rhombohedral YAl$_{3}$N$_{4}$ (R3m)
functional: DD-r2SCANH
calculated bandgap energy: 4.22 eV